Q: What does DFT (PBE) give for the (010) face of TaTiO4 (Cmmm) (6.8 Å film)?
A: The work function φ is 3.95 eV.

Task: estimate the DFT (PBEsol) result for a neutral F vacancy (site 2 of 4) in CsAs4F13 (I-4) (36-atom cell).
Answer: average nearest-neighbor outward relaxation at the defect site -0.191 Å and maximum host-atom displacement 0.203 Å

Task: estimate the PBE+D3(BJ) result for W2TiVS5Te3 (Cm).
Answer: volume per atom 19.7 Å3/atom

Task: estimate the MACE-MPA-0 (machine-learned potential) result for SnGeSi (Cm).
Answer: ΔHf 0.09 eV per atom

Task: estimate the DFT (PBEsol) result for the (010) face of PtNiSi2 (Pmc21) (11.7 Å film) (remark: doubtful: it includes the strain energy of another functional's geometry).
Answer: surface energy per unit area 2.44 J/m^2

Task: estimate the DFT (PBEsol) result for Ti-site Ta in TiSiO4 (C2) (1 in 6) (remark: doubtful).
Answer: total magnetic moment per cell 0.103 Bohr magnetons and maximum local spin moment 0.014 Bohr magnetons

Q: What does DFT (PBE) give for a neutral Si vacancy in Ca3SiO (Imma) (30-atom cell)?
A: The total magnetic moment per cell is 0.000 Bohr magnetons and the maximum local spin moment is 0.000 Bohr magnetons.

Task: estimate the PET-OMAD-S (machine-learned potential) result for WMoN2 (Pmm2).
Answer: B0 342 GPa

Task: estimate the PBEsol0 result for the (010) face of YSc2In2N5 (Imm2) (6.9 Å film).
Answer: VBM depth below vacuum 4.78 eV

Q: What does PET-MAD-S 1.6 (machine-learned potential) give for TaNb3N4 (Imm2)?
A: The ΔHf is -1.32 eV per atom.

Q: What does MACE-MPA-0+D3(BJ) (machine-learned potential) give for a two-dimensional structure of Hf2N2ClBr (R3m) (1 layer)?
A: The ΔHf is -1.98 eV per atom.

Q: What does PET-MAD-S 1.6 (machine-learned potential) give for the (11-20) surface of TaNbC2 (R-3m) (6.3 Å film)?
A: The surface energy per unit area is 3.42 J/m^2.